Computed values

ordered Rb$_{0.5}$K$_{0.5}$Te (Pbam) by r2SCAN+rVV10 with independent particles and HSE06's gap, where absorption reaches 1 per μm (remark: by direct transitions alone, 0.40 eV above the indirect gap) → photon energy at which absorption reaches 1 per μm 1.18 eV
Cd2 Nb1 O6 Ta1 (P3) by r2SCAN with independent particles and HSE06's gap, where absorption reaches 1 per μm (remark: by direct transitions alone, 0.27 eV above the indirect gap) → photon energy at which absorption reaches 1 per μm 3.21 eV
Lu2 O3 (R-3c), gap: HSE06, wavelength: 1030, thickness: 500 by r2SCAN with independent particles and HSE06's gap, where absorption reaches 1 per μm → photon energy at which absorption reaches 1 per μm 5.96 eV
K18 Pr16 S32 Se3 (P2), gap: own, wavelength: 589, thickness: 500 by r2SCAN+rVV10 with independent particles and r2SCAN+rVV10's gap, where absorption reaches 1 per μm (remark: by direct transitions alone, 0.84 eV above the indirect gap) → photon energy at which absorption reaches 1 per μm 1.84 eV
Ba1 F2 O3 W1 (P2$_1$), gap: HSE06, wavelength: 355, thickness: 500 by r2SCAN with independent particles and HSE06's gap, where absorption reaches 1 per μm (remark: by direct transitions alone, 0.06 eV above the indirect gap) → photon energy at which absorption reaches 1 per μm 5.13 eV
K1 S3 U1 (I4/mcm) by r2SCAN with independent particles and HSE06's gap, where absorption reaches 1 per μm (remark: by direct transitions alone, 0.06 eV above the indirect gap) → photon energy at which absorption reaches 1 per μm 1.69 eV
Be4 H21 Si11 (P-1) by r2SCAN with independent particles and HSE06's gap, where absorption reaches 1 per μm (remark: by direct transitions alone, 0.25 eV above the indirect gap) → photon energy at which absorption reaches 1 per μm 3.30 eV
Nb2 O9 V4 (P3c1) by r2SCAN+U with independent particles and r2SCAN+U's gap, where absorption reaches 1 per μm (remark: by direct transitions alone, 0.28 eV above the indirect gap) → photon energy at which absorption reaches 1 per μm 0.88 eV
La2 O11 Ti4 (P2$_1$), gap: HSE06, wavelength: 589, thickness: 500 by r2SCAN with independent particles and HSE06's gap, where absorption reaches 1 per μm (remark: by direct transitions alone, 0.06 eV above the indirect gap) → photon energy at which absorption reaches 1 per μm 3.91 eV
Au1 K1 Rb1 Sb1 (Pmmn) by r2SCAN+rVV10 with independent particles and HSE06's gap, where absorption reaches 1 per μm (remark: 0.37 eV above the gap) → photon energy at which absorption reaches 1 per μm 1.91 eV
Mg6 Mn1 S8 (Fm-3m) by an independent-particle absorption spectrum (r2SCAN, shifted to HSE06's gap) (remark: by direct transitions alone, 0.47 eV above the indirect gap) → photon energy at which absorption reaches 1 per μm 1.81 eV
Ba13 Ge1 O14 (P2$_1$/m), gap: HSE06, wavelength: 589, thickness: 500 by r2SCAN with independent particles and HSE06's gap, where absorption reaches 1 per μm → photon energy at which absorption reaches 1 per μm 1.61 eV